Simulation summary

BaCo₂CO [Fmmm]; RPBE; magnetic moment per atom 0.01 μB/atom
MnPS₃ [C2/m], (001)-plane biaxial strain: +1.6%; HSE; magnetic moment per atom 0.00 μB/atom
NiO [R-3m], +5.4% [1-100]/[0001] shear strain; vdW-DF; magnetic moment per atom 0.00 μB/atom
WReSe₄ [P-6m2]; GGA-PBE; magnetic moment per atom 0.08 μB/atom
B2 CoAl [Pm-3m], in the CoFe lattice; r²SCAN; magnetic moment per atom 0.07 μB/atom
WV3O8 [C2/m]; GGA-PBEsol; magnetic moment per atom 0.39 μB/atom
NaFeO₂ [R-3m], FM state; HSE; magnetic moment per atom 0.25 μB/atom
W₂Mn₃Si [P6₃/mmc], alternating spin-up and spin-down (0001) planes; AM05; magnetic moment per atom 0.00 μB/atom
La₂MoN₂O₂ [P-6m2], external pressure of 3 GPa; WC; magnetic moment per atom 0.13 μB/atom
WReS₄ [P-6m2]; DFT-LDA; magnetic moment per atom 0.02 μB/atom
V₃Fe₃Sn₂ [P-6m2], [0001] axis strained by +4.5%, remaining dimensions unchanged; GGA-PBE; magnetic moment per atom 0.78 μB/atom
KCoO₂ [I-4], (001)-plane biaxial strain: -1.5%; PBEsol+U; magnetic moment per atom 0.00 μB/atom
Na₄RuIrO₆ [C2]; GGA-PBE; magnetic moment per atom 0.25 μB/atom
olivine LiCoAsO₄; r²SCAN; magnetic moment per atom 0.00 μB/atom
SbFeO₃ [P4mm]; rSCAN (remark: not the ground state); magnetic moment per atom 1.00 μB/atom
RbCuVN2 [P-4m2]; GGA-PBEsol; magnetic moment per atom 0.17 μB/atom
LiPbCrF6 [P-31c]; r²SCAN; magnetic moment per atom 0.33 μB/atom
PdFeCo₃Ni₃ [P4mm]; GGA-PBEsol (remark: doubtful); magnetic moment per atom 1.27 μB/atom
CaFeB₃O₇ [Cmme]; r²SCAN; magnetic moment per atom 0.00 μB/atom
MnCoNi₂ [Pmm2], (001)-plane biaxial strain: -3%; GGA-PBEsol (remark: doubtful); magnetic moment per atom 1.00 μB/atom
CrFeCu₄Ge₂ [R-3m]; GGA-PBEsol; magnetic moment per atom 0.80 μB/atom
CuMn2AsSe4 [Cm]; GGA-PBEsol; magnetic moment per atom 0.00 μB/atom
Ni3Fe [R-3m]; r²SCAN+rVV10; magnetic moment per atom 1.23 μB/atom [observed: Fe0.25Ni0.75 (Pm-3m): saturation moment per atom 1.22 μB (single crystal, 300 K, atomically ordered, volume magnetization)]
VOCl [Pmmn]; r²SCAN+D3(BJ); magnetic moment per atom 0.67 μB/atom
Li₂V₃SbO₈ [R-3m]; PBE+U; magnetic moment per atom 0.00 μB/atom
Nb2CrN3 [P-6m2]; GGA-PBE; magnetic moment per atom 0.22 μB/atom
RuCoAg₂ [Fm-3m]; GGA-PBE; magnetic moment per atom 0.85 μB/atom
Co₃PdB₂ [Fmm2], under uniaxial strain of +1.5% in the [001] direction; GGA-PBEsol; magnetic moment per atom 0.46 μB/atom
MnZnTe₂ [P-3m1]; optB88-vdW (remark: not the ground state); magnetic moment per atom 1.20 μB/atom
ZrHfFe₄ [F-43m]; GGA-PBEsol; magnetic moment per atom 0.98 μB/atom
Li₃Mn₂CoO₆ [P1]; r²SCAN; magnetic moment per atom 0.00 μB/atom
Ni₄SiGeO₈ [F-43m], (001)-plane biaxial strain: -3%; DFT-LDA; magnetic moment per atom 0.57 μB/atom